titanium(III) nitride (TiN) (space group Fm3̄m, cubic), free-standing 0.98 nm diameter [110] nanowire, 24 atoms per repeat, as Ti12N12 / RPBE on rescaled r2SCAN geometries (remark: a lower magnetic state may have been missed) / DOS at E_F: 0.325 states/(eV atom)
the product complex of the gas-phase ligand exchange TaCl5 + AlI3 → TaCl4I + AlClI2, singlet / r2SCAN-D4//ωB97X-D3(BJ) (remark: not checked against measurements) / ΔH_298 with respect to the isolated reactants: -77.5 kJ/mol
protonolysis reaction SiH₂Cl₂(g) + N₂H₄(g) → SiH₂ClNHNH₂(g) + HCl(g) / transition-state theory with Eckart tunneling on ωB97M-V//ωB97X-D3(BJ) (remark: this method missed its lab check on rates) / log10 k_HPL at 100 °C (k in cm³/molecule/s): -18.3 / log10 k_HPL at 200 °C (k in cm³/molecule/s): -17.4 / log10 k_HPL at 300 °C (k in cm³/molecule/s): -16.8 / log10 k_HPL at 400 °C (k in cm³/molecule/s): -16.3
HfO₂/SiO₂ on Si₀.₇₅Ge₀.₂₅(001) pseudomorphically strained to Si, O atom (bonded to 2 Si at 1.65 to 1.66 Å with an angle of 148°; 1.7 Å from the defect's centre; 0.1 Å into the Si0.75Ge0.25 from the Si0.75Ge0.25/SiO2 interface at the channel's upper face) at a Si dangling bond (backed by one Ge, one O and one Si) (charge 0; spin moment 1 μB; 0.6 Å into the Si0.75Ge0.25 from the Si0.75Ge0.25/SiO2 interface at the channel's upper face) in a stack / HSE06 ΔSCF (remark: atoms' shifts narrowly missed their lab check; one small model of the interface; the alloy is an ordered stand-in; the mean of any spin-split line) / defect-induced shift in the O 1s binding energy of the same atom: -0.15 eV
bare (0001) surface of α-Al₂O₃, surface O atom (bonded to 2 Al, and to Si of the adsorbate; 0.2 Å above the adsorbate-free surface's top heavy atom) beside intact adsorbed SiH2(NEt2)2, coverage 0.73 per nm² / PBEsol ΔSCF on r2SCAN+rVV10 geometries (remark: its lab check passed, but had no case like this; partly dissociated, with a bond stretched by over 18%) / binding energy E_b of the oxygen 1s level with respect to the vacuum level of the surface without adsorbates (calibrated to one measured line): 536.80 eV / O 1s core-level shift with respect to the substrate line: 1.33 eV
removal of one chlorine atom from an isolated SbCl₅ molecule to leave SbCl₄ / B2GP-PLYP-D3(BJ)//ωB97X-D3(BJ) (remark: not checked against measurements) / ΔE_diss(0 K): 2.36 eV
reaction Ru(Me-amd)2(CO)2* → Ru(CH3NC(CH2)NCH3)(Me-amd)(CO)2* + H* on Ru(10-11), Me-amd: N,N'-dimethylacetamidinate / RPBE//rev-vdW-DF2 (remark: this method puts whole depositions too far uphill) / ΔE_rxn (species adsorbed separately): -0.10 eV
indium gallium zinc oxide (InGaZnO₄) (space group P2/m, monoclinic), Co substituting for Ga (Co(Ga)), with its cations ordered, net spin 3 μB at charge +1 and 4 μB at charge 0 / HSE06 (remark: the spin is unsure; from an extrapolated curve; such barriers missed their lab check, and real ones can be far lower) / non-radiative electron-capture barrier by Marcus theory, starting from charge state +1: 0.75 eV / height of the crossing point above the initial-state minimum in the configuration coordinate diagram, hole capture at q = 0: 0.05 eV / activation barrier for capture of a hole at charge 0, Marcus model: 0.06 eV